Calculated properties

O diffusion into the Al-terminated RuAl(100) surface, most weakly bound O adatom at a coverage of 5.6 atoms/nm² (4 per cell), the rest remaining adsorbed, from its most stable surface site to its most stable subsurface site within 2.15 Å of the surface by rev-vdW-DF2 (remark: not checked against measurements; rough, as the saddle is mainly a motion of other atoms; the saddle leads to a state with another adatom moved) → ZPE correction to Ea 0.01 eV, rate prefactor ν at 300 °C 3.7e+12 s⁻¹